Computed values

CuCd2GaS4 in Cm, (010) surface, 9.7 Å film by DFT (r2SCAN) => E_vac − E_CBM 3.98 eV
zircon-type lutetium vanadate, lutetium-site sodium, 1-in-6 replacement by DD-RSH-CAM => calculated max. energy gap near E_F 2.924 eV, calculated energy of the lowest unoccupied state relative to the highest occupied state 2.444 eV, net spin magnetization integrated over the cell 2 μB, maximum site-projected spin moment 0.573 μB [measured: undoped LuVO4 (I41/amd): band gap 3.8 eV (single crystal)]